## Cs4Na2BiSb (P-6m2)
r²SCAN+rVV10 results
hole mass (in the ab plane): 3.2 m_e
hole mass (along c): 3.8 m_e

## SrPH (R3m)
DFT-r2SCAN results
electron effective mass: 0.41 electron masses

## Y2ScSe4 (Imma)
r²SCAN+rVV10 results
electrons per atom (filled shells, Y 4d): 2.0
electrons per atom (filled shells, Sc 3d): 1.8
electrons per atom (filled shells, Se 4p): 4.7
band centre from the Fermi level (filled shells, Se 4p): -4.00 eV

## Ba2Co2As2N (P-1)
DFT-r2SCAN results
shear modulus: 32.9 GPa
Young's modulus: 82.7 GPa
Poisson ratio: 0.26
density: 6.19 g/cm³
hydrostatic bulk modulus: 55.7 GPa
universal anisotropy index: 0.60